Relaxed structures from a DFT study of one Ta atom on free-standing monolayer 1H-MoTe2 with O in place of one Te of the upper face

They can include metastable forms and reference structures, such as a clean host or a free molecule. Learned potentials proposed many of the starting structures, and made any amorphous part.

A slab (Mo21OTaTe41, net moment 1 μB), relaxed in r2SCAN+rVV10:
64
Lattice="15.928 3.0653 0 -10.6187 12.2614 0 0 0 18" pbc="T T F"
Te 7.38 11.998 6.946
Te 3.388 12.194 7.126
Te 1.733 3.156 7.23
Te 8.965 9.028 7.216
Te 1.721 9.194 7.248
Te 8.864 3.038 7.344
Te -1.722 3.111 7.283
Te 12.507 3.099 7.348
Te 7.098 6.048 7.263
Te -3.508 6.13 7.266
Te 3.52 6.13 7.29
Te 10.692 6.059 7.284
Te -0.015 6.19 7.299
Te -5.292 9.195 7.31
Te -1.801 9.245 7.32
Te 5.307 9.159 7.268
Te -3.637 12.292 7.349
Te -0.066 12.273 7.299
Te 5.252 3.023 7.359
Te -7.294 12.273 7.487
Te 5.357 15.074 7.549
Mo 5.533 12.451 8.747
Mo 5.339 7.107 9.043
Mo 7.238 10.115 8.969
Mo 3.47 10.216 9.031
Mo -3.506 4.11 9.087
Mo 3.472 4.112 9.115
Mo 7.064 4.062 9.113
Mo 10.676 4.067 9.113
Mo 0.022 4.166 9.112
Mo 8.897 7.044 9.061
Mo -5.291 7.098 9.061
Mo -1.796 7.189 9.093
Mo 1.762 7.205 9.087
Mo -7.187 10.011 9.101
Mo -3.585 10.247 9.125
Mo 0.01 10.236 9.099
Mo -1.807 13.257 9.135
Mo 1.724 13.275 9.072
Mo 5.218 1.007 9.17
Mo 1.572 1.404 9.209
Mo 14.246 4.274 9.164
Ta 6.114 14.377 10.209
O -0.11 0.717 10.459
Te 8.909 9.068 10.844
Te 5.326 9.186 10.755
Te 3.646 12.353 10.805
Te 5.26 3.083 10.91
Te 8.866 3.06 10.901
Te 12.495 3.068 10.885
Te -3.54 6.143 10.887
Te 7.089 6.109 10.877
Te 10.67 6.097 10.889
Te -0.011 6.221 10.891
Te 3.555 6.189 10.87
Te -5.332 9.141 10.888
Te -1.783 9.231 10.893
Te 1.786 9.236 10.901
Te -7.288 12.228 10.919
Te -3.6 12.266 10.943
Te 0.003 12.267 10.913
Te -1.76 3.202 10.959
Te 7.189 11.949 11.017
Te 1.735 3.288 11.054

A slab (Mo21OTaTe41, net moment 3 μB), relaxed in r2SCAN+rVV10:
64
Lattice="15.928 3.0653 0 -10.6187 12.2614 0 0 0 18" pbc="T T F"
Ta 1.917 1.098 6.309
Te 5.168 15.244 7.516
Te -1.788 3.048 8.014
Te 5.367 3.095 8.048
Te 12.389 3.095 8.044
Te 1.799 3.182 7.989
Te -0.002 6.166 8.047
Te -5.277 9.168 8.048
Te -6.953 12.218 7.986
Te 3.564 12.241 8.043
Te 7.054 12.251 8.015
Te 8.88 3.079 8.097
Te -3.526 6.126 8.087
Te 7.101 6.145 8.112
Te 10.615 6.149 8.08
Te 3.573 6.157 8.08
Te -1.757 9.209 8.089
Te 1.787 9.2 8.088
Te 5.323 9.186 8.074
Te 8.855 9.208 8.101
Te -3.49 12.276 8.073
Te 0.02 12.267 8.057
Mo 1.575 0.9 9.618
Mo 14.351 3.996 9.719
Mo 5.324 13.491 9.718
Mo 5.349 1.074 9.848
Mo -0.034 4.086 9.805
Mo -7.095 10.182 9.806
Mo 1.806 13.3 9.823
Mo 3.604 4.084 9.853
Mo 7.102 4.089 9.892
Mo 10.657 4.118 9.876
Mo 1.776 7.138 9.87
Mo 12.403 7.123 9.861
Mo -5.291 7.165 9.882
Mo -1.749 7.152 9.875
Mo 5.32 7.169 9.897
Mo 8.869 7.169 9.901
Mo -3.549 10.233 9.866
Mo 0.022 10.242 9.877
Mo 3.579 10.222 9.869
Mo 7.055 10.247 9.865
Mo -1.728 13.285 9.881
O 0.021 0.009 10.608
Te 1.735 2.917 11.504
Te -7.212 12.298 11.503
Te -1.701 2.942 11.592
Te 12.546 3.091 11.595
Te 3.638 12.37 11.593
Te 7.004 12.384 11.593
Te 5.32 3.063 11.68
Te 8.903 3.072 11.677
Te -3.515 6.11 11.665
Te 0.01 6.085 11.655
Te 3.539 6.106 11.672
Te 7.096 6.138 11.691
Te 10.653 6.14 11.689
Te -5.339 9.227 11.656
Te -1.763 9.21 11.658
Te 1.795 9.205 11.661
Te 5.321 9.221 11.69
Te 8.841 9.243 11.674
Te -3.538 12.279 11.662
Te 0.065 12.291 11.665

A slab (Mo21OTaTe41, net moment 5 μB), relaxed in r2SCAN+rVV10:
64
Lattice="15.928 3.0653 0 -10.6187 12.2614 0 0 0 18" pbc="T T F"
Te -10.452 12.182 6.928
Te -6.857 12.149 7.133
Te 8.7 2.974 7.257
Te 12.305 2.976 7.342
Te -1.777 3.267 7.271
Te -3.502 6.275 7.27
Te 0.049 6.26 7.298
Te -5.247 9.138 7.313
Te -1.716 9.218 7.348
Te -0.026 12.245 7.339
Te 7.145 12.211 7.324
Te 3.624 12.324 7.345
Te 1.725 2.95 7.405
Te 5.27 3.048 7.358
Te 3.542 6.114 7.367
Te 7.091 6.102 7.392
Te 8.893 9.147 7.355
Te 5.34 9.183 7.374
Te 1.838 9.252 7.388
Te -3.514 12.208 7.356
Te 10.697 6.063 7.473
Mo 2.024 0.635 8.963
Mo 5.445 13.43 9.043
Ta -0.397 1.568 9.052
Mo 3.512 4.052 9.148
Mo -0.019 4.331 9.138
Mo -6.976 10.213 9.077
Mo -3.514 10.163 9.144
Mo 7.142 10.188 9.144
Mo -5.331 13.223 9.116
Mo 1.746 13.187 9.141
Mo 10.347 3.788 9.162
Mo 7.06 4.024 9.165
Mo -3.448 4.444 9.172
Mo 12.694 4.92 9.153
Mo -5.271 7.133 9.154
Mo 5.308 7.128 9.171
Mo 8.859 7.14 9.175
Mo -1.739 7.198 9.163
Mo 1.8 7.184 9.165
Mo 0.014 10.237 9.162
Mo 3.622 10.284 9.159
Mo -1.807 13.275 9.16
O -10.325 12.195 9.993
Te 1.678 2.831 10.779
Te 5.246 3.009 10.934
Te 10.707 6.056 10.869
Te -5.303 9.181 10.936
Te 5.35 9.207 10.948
Te 1.842 9.263 10.941
Te -3.565 12.211 10.93
Te 7.112 12.317 10.873
Te 3.689 12.418 10.9
Te 12.343 2.966 10.95
Te -1.732 3.214 11.009
Te 3.532 6.092 10.958
Te 7.086 6.095 10.954
Te 0.049 6.236 11.017
Te -1.732 9.227 10.966
Te 8.883 9.177 10.966
Te -7.03 12.16 10.978
Te -0.016 12.253 10.97
Te 8.702 2.965 11.072
Te -3.511 6.291 11.06

A slab (Mo21OTaTe41, net moment 3 μB), relaxed in r2SCAN+rVV10:
64
Lattice="15.928 3.0653 0 -10.6187 12.2614 0 0 0 18" pbc="T T F"
Te 5.208 15.258 6.958
Te 3.331 12.171 7.104
Te 1.753 3.325 7.182
Te 3.559 6.373 7.227
Te -6.918 12.15 7.233
Te 8.8 3.088 7.336
Te 12.35 3.073 7.327
Te 0.009 6.216 7.334
Te -5.182 9.093 7.265
Te -1.761 9.186 7.333
Te 8.858 9.227 7.347
Te 1.726 9.257 7.331
Te 5.326 9.287 7.319
Te -3.461 12.202 7.264
Te -0.085 12.285 7.3
Te -1.708 2.986 7.355
Te 5.21 3.088 7.446
Te -3.503 6.068 7.373
Te 10.622 6.14 7.356
Te 7.067 6.173 7.368
Te 7.029 12.379 7.359
Mo 4.853 13.285 8.94
Mo -8.993 11.654 8.966
Ta 3.061 1.923 9.089
Mo 14.28 3.911 9.052
Mo 7.068 4.119 9.146
Mo 10.581 4.088 9.128
Mo 0.005 4.19 9.12
Mo 3.428 4.537 9.127
Mo -5.281 7.141 9.149
Mo 12.431 7.078 9.148
Mo -1.752 7.176 9.148
Mo 8.855 7.196 9.148
Mo 1.802 7.253 9.134
Mo 5.288 7.272 9.137
Mo -6.802 10.114 9.113
Mo -3.516 10.192 9.144
Mo -0.042 10.274 9.127
Mo 3.529 10.32 9.091
Mo 7.075 10.28 9.119
Mo -5.117 13.092 9.136
Mo 1.724 13.228 9.065
Mo -1.809 13.298 9.137
O 5.116 15.075 9.95
Te 5.191 3.078 10.818
Te 6.966 12.474 10.752
Te -1.655 2.897 10.879
Te 12.439 3.045 10.859
Te 8.819 3.085 10.943
Te -3.498 6.064 10.929
Te 10.628 6.121 10.934
Te 0.022 6.2 10.936
Te 7.057 6.177 10.923
Te -1.747 9.198 10.948
Te 8.832 9.247 10.933
Te 1.762 9.297 10.909
Te 5.308 9.328 10.917
Te -0.025 12.308 10.921
Te 1.739 3.264 11.026
Te 3.552 6.368 11.042
Te -5.212 9.118 11.011
Te -7.053 12.166 10.958
Te -3.466 12.207 11.02
Te 3.441 12.309 10.965

A slab (Mo21OTaTe41, net moment 3 μB), relaxed in r2SCAN+rVV10:
64
Lattice="15.928 3.0653 0 -10.6187 12.2614 0 0 0 18" pbc="T T F"
Te 1.816 3.095 6.085
Te -10.578 12.259 7.877
Te -1.688 3.035 8.117
Te 5.279 3.083 8.147
Te -0.015 12.239 8.13
Te 3.537 12.228 8.091
Te 8.849 3.057 8.156
Te 12.412 3.073 8.178
Te 0.049 6.035 8.156
Te -3.508 6.087 8.243
Te 3.542 6.075 8.186
Te 10.636 6.123 8.157
Te 1.781 9.143 8.246
Te -5.322 9.184 8.158
Te -1.77 9.159 8.16
Te 5.321 9.185 8.164
Te 8.85 9.183 8.173
Te -7.159 12.339 8.158
Te -3.595 12.272 8.248
Te 7.059 12.278 8.238
Te 7.065 6.113 8.28
Ta 2.041 2.772 8.682
Mo 14.359 4.015 9.86
Mo 1.79 13.225 9.915
Mo 5.173 13.436 9.869
Mo 5.183 1.108 9.991
Mo 7.087 3.978 10.009
Mo -0.049 4.064 9.991
Mo 10.608 4.099 9.957
Mo 1.785 7.025 10
Mo 12.433 7.025 9.976
Mo -1.686 7.142 9.986
Mo -5.341 7.154 9.979
Mo 5.237 7.204 10.017
Mo 8.908 7.162 9.992
Mo -3.554 10.149 9.973
Mo -0.044 10.229 9.96
Mo 7.074 10.175 9.983
Mo -7.027 10.286 9.977
Mo 3.605 10.254 9.966
Mo -1.723 13.301 9.963
Mo 1.592 0.552 10.102
Mo 3.779 4.188 10.094
O 5.193 15.229 10.896
Te 1.811 2.908 11.598
Te 12.504 3.056 11.653
Te -3.508 6.075 11.716
Te 7.078 6.114 11.734
Te 1.777 9.185 11.704
Te -3.566 12.264 11.698
Te 6.985 12.357 11.663
Te -1.707 2.905 11.784
Te 8.908 3.04 11.792
Te 0.016 6.069 11.831
Te 10.649 6.099 11.792
Te -5.322 9.176 11.786
Te -1.764 9.181 11.782
Te 5.317 9.234 11.815
Te 8.853 9.198 11.797
Te 0.026 12.26 11.76
Te 3.561 12.321 11.756
Te 5.379 3.032 11.915
Te 3.546 6.185 11.909
Te -7.097 12.21 11.896

A slab (Mo21OTaTe41, net moment 3 μB), relaxed in r2SCAN+rVV10:
64
Lattice="15.928 3.0653 0 -10.6187 12.2614 0 0 0 18" pbc="T T F"
Te 12.103 2.938 7.049
Te -6.787 12.099 6.959
Te -10.557 12.227 7.026
Te -0.033 6.246 7.226
Te -3.471 12.209 7.243
Te 1.74 3.133 7.256
Te 5.293 3.05 7.254
Te 8.759 3.05 7.29
Te -3.557 6.086 7.326
Te 3.51 6.139 7.328
Te 7.025 6.146 7.314
Te 10.548 6.115 7.306
Te -5.307 9.11 7.28
Te -1.803 9.155 7.304
Te 1.764 9.192 7.322
Te 5.289 9.21 7.323
Te 8.804 9.194 7.334
Te -0.046 12.172 7.264
Te 3.489 12.254 7.285
Te 6.986 12.299 7.327
Te -1.824 3.023 7.354
Mo 2.316 0.841 8.817
Mo 0.047 1.82 9.01
Ta 13.795 3.613 9.016
Mo -7.061 10.253 9.016
Mo -5.257 13.23 9.01
Mo 5.161 13.44 9.041
Mo 3.54 4.045 9.073
Mo 7.002 4.075 9.084
Mo 10.536 4.055 9.072
Mo -0.013 4.392 9.114
Mo -5.321 7.117 9.115
Mo -1.779 7.133 9.123
Mo 8.796 7.133 9.118
Mo 12.281 7.12 9.117
Mo 1.717 7.151 9.12
Mo 5.268 7.169 9.12
Mo -3.568 10.197 9.076
Mo -0.04 10.175 9.104
Mo 3.523 10.239 9.109
Mo 7.04 10.253 9.117
Mo -1.772 13.243 9.073
Mo 1.671 13.242 9.055
O 15.419 3 9.999
Te 1.736 2.931 10.835
Te -1.779 2.953 10.815
Te 6.977 12.425 10.819
Te 5.279 2.993 10.862
Te 8.772 3.04 10.865
Te -3.565 6.085 10.916
Te 3.502 6.084 10.886
Te 7.023 6.113 10.906
Te 10.553 6.079 10.905
Te -5.357 9.183 10.862
Te -1.826 9.186 10.902
Te 1.76 9.207 10.905
Te 5.284 9.225 10.916
Te 8.802 9.205 10.907
Te -6.993 12.202 10.897
Te -3.537 12.239 10.865
Te -0.041 12.213 10.891
Te 3.494 12.33 10.877
Te 12.172 2.958 11.041
Te -0.026 6.23 11.023

A slab (Mo21OTaTe41, net moment 3 μB), relaxed in r2SCAN+rVV10:
64
Lattice="15.928 3.0653 0 -10.6187 12.2614 0 0 0 18" pbc="T T F"
Te -10.45 12.175 6.928
Te -6.855 12.142 7.133
Te 8.703 2.967 7.256
Te 12.307 2.969 7.342
Te -1.774 3.26 7.271
Te -3.5 6.268 7.27
Te 0.051 6.253 7.298
Te -5.244 9.131 7.313
Te -1.713 9.211 7.348
Te -0.024 12.238 7.338
Te 7.148 12.204 7.323
Te 3.626 12.317 7.345
Te 1.728 2.943 7.405
Te 5.272 3.041 7.358
Te 3.544 6.107 7.367
Te 7.093 6.094 7.392
Te 8.895 9.14 7.354
Te 1.84 9.245 7.387
Te 5.342 9.176 7.373
Te -3.511 12.201 7.355
Te 10.699 6.056 7.473
Mo 2.026 0.628 8.963
Mo 5.447 13.422 9.043
Ta -0.394 1.561 9.052
Mo 3.514 4.045 9.148
Mo -0.017 4.324 9.138
Mo -6.974 10.206 9.076
Mo -3.512 10.156 9.144
Mo 7.144 10.181 9.144
Mo -5.328 13.216 9.116
Mo 1.748 13.18 9.141
Mo 10.349 3.782 9.162
Mo 7.062 4.017 9.165
Mo -3.446 4.437 9.172
Mo 12.697 4.914 9.153
Mo -5.269 7.126 9.154
Mo 5.311 7.121 9.17
Mo 8.861 7.133 9.175
Mo -1.736 7.191 9.163
Mo 1.802 7.177 9.165
Mo 0.016 10.231 9.161
Mo 3.625 10.277 9.159
Mo -1.804 13.268 9.159
O -10.322 12.188 9.993
Te 1.681 2.824 10.779
Te 5.248 3.002 10.934
Te 12.346 2.959 10.95
Te 10.709 6.049 10.869
Te -5.301 9.174 10.935
Te 5.353 9.2 10.948
Te 1.845 9.256 10.941
Te -3.562 12.205 10.929
Te 7.114 12.31 10.873
Te 3.691 12.41 10.9
Te -1.73 3.208 11.009
Te 3.535 6.085 10.958
Te 7.089 6.088 10.954
Te 0.051 6.23 11.017
Te -1.729 9.22 10.965
Te 8.885 9.17 10.965
Te -7.028 12.153 10.977
Te -0.013 12.246 10.97
Te 8.705 2.958 11.072
Te -3.509 6.284 11.06

A slab (Mo21OTaTe41, net moment 3 μB), relaxed in r2SCAN+rVV10:
64
Lattice="15.928 3.0653 0 -10.6187 12.2614 0 0 0 18" pbc="T T F"
Te -10.505 12.201 6.948
Te -6.944 12.194 7.184
Te -0.149 12.209 7.242
Te 7.256 12.151 7.166
Te 12.227 3.033 7.279
Te -1.8 3.282 7.257
Te 10.63 6.156 7.326
Te 0.028 6.329 7.265
Te -5.234 9.173 7.304
Te 1.684 3.021 7.431
Te 5.249 3.086 7.353
Te 8.787 3.064 7.379
Te 7.064 6.129 7.389
Te -3.511 6.187 7.37
Te 3.514 6.153 7.397
Te -1.776 9.243 7.363
Te 5.305 9.217 7.353
Te 8.874 9.167 7.38
Te 1.779 9.283 7.361
Te -3.576 12.287 7.354
Te 3.575 12.36 7.369
Mo 3.614 14.671 8.947
Mo 1.92 0.695 9
Mo 5.726 13.301 8.982
Mo 5.239 1.025 9.133
Ta -0.447 1.782 9.072
Mo 10.551 4.162 9.139
Mo -0.073 4.457 9.139
Mo -5.284 7.192 9.147
Mo -7.016 10.186 9.076
Mo -3.563 10.249 9.148
Mo 3.562 10.273 9.141
Mo 7.084 10.268 9.125
Mo 1.427 13.216 9.108
Mo 3.505 4.077 9.163
Mo 7.015 4.068 9.171
Mo 8.872 7.124 9.166
Mo -1.723 7.225 9.163
Mo 5.306 7.196 9.17
Mo 12.327 7.216 9.157
Mo 1.749 7.253 9.166
Mo -0.014 10.284 9.159
Mo -1.803 13.24 9.155
O -10.466 12.144 9.951
Te 1.632 2.909 10.803
Te 12.416 3.1 10.835
Te 3.62 12.485 10.766
Te 8.825 3.061 10.937
Te 3.507 6.146 10.941
Te -3.523 6.187 10.946
Te -5.298 9.207 10.945
Te 8.852 9.206 10.919
Te 5.314 9.265 10.944
Te -3.604 12.288 10.944
Te 5.236 3.053 10.964
Te -1.774 3.205 11.006
Te 7.066 6.132 10.955
Te 10.638 6.141 10.986
Te -1.786 9.254 10.954
Te 1.795 9.305 10.954
Te -7.092 12.183 10.966
Te -0.106 12.246 11.046
Te 7.168 12.291 10.969
Te 0.024 6.302 11.052
